Calculated properties

Formula & System & Theory & Remark & Result \\
\hline
the reaction Ru(Me-amd)2(CO)2* → Ru(Me-amd)(CO)2* + Me-amd* on Ru(0001) precovered with 15.7 Zn per nm² & 1.59 nm² cell, Me-amd: N,N'-dimethylacetamidinate & harmonic transition-state theory on r2SCAN+rVV10//rev-vdW-DF2 & the same calculation in rev-vdW-DF2 missed its lab check on clean surfaces' barriers; DFT didn't follow the whole path; may be too fast, as any rise to the separated fragments isn't counted & log10 k$_{f}$(200 °C) in s⁻¹ 6.8; log10 k$_{f}$(300 °C) in s⁻¹ 7.4; log10 k$_{f}$(400 °C) in s⁻¹ 7.8; log10 of the reaction probability per gas-surface collision at 300 °C -5.1 \\
elementary step RhF$_{6}$* → RhF$_{5}$* + F* on Al-covered Rh(111) with 11.9 preadsorbed Al atoms per nm² & supercell area of 1.01 nm² & harmonic transition-state theory on optB88-vdW//rev-vdW-DF2 & the same calculation in rev-vdW-DF2 missed its lab check on clean surfaces' barriers; it may split as it lands; the search may have missed a lower arrangement of the layer; may be too fast, as any rise to the separated fragments isn't counted; further bonds break past the saddle & log10 k$_{f}$(200 °C) in s⁻¹ 12.0; log10 k$_{f}$(300 °C) in s⁻¹ 12.0; log10 k$_{f}$(400 °C) in s⁻¹ 12.1 \\